Simulation summary

Task: estimate the collision-limit rate theory on r2SCAN-D4//ωB97X-D3(BJ) result for the gas-phase ligand exchange TiI4 + AlH3 → TiHI3 + AlH2I (remark: not checked against measurements; no saddle was found, and the real rate may be far lower; a second search found a slower path, over a saddle).
Answer: decadic logarithm of an upper limit on the reaction rate constant in cm³ per molecule per second at 100 °C in the high-pressure limit -11.3, decadic logarithm of an upper limit on the reaction rate constant in cm³ per molecule per second at 200 °C in the high-pressure limit -10.4, decadic logarithm of an upper limit on the reaction rate constant in cm³ per molecule per second at 300 °C in the high-pressure limit -9.9 and decadic logarithm of an upper limit on the reaction rate constant in cm³ per molecule per second at 400 °C in the high-pressure limit -9.6